Calculated properties

According to HSE06 hybrid DFT, Na2RbPS4 (space group I-42m, no. 121) (remark: doubtful: it includes the strain energy of another functional's geometry) has a ΔH_f of -1.02 eV per atom.